Calculated properties

When Pb3BeSSe3 in Cm, monoclinic is calculated with HSE, the average distance from the Be site to its 6 nearest neighbors is 2.712 Å.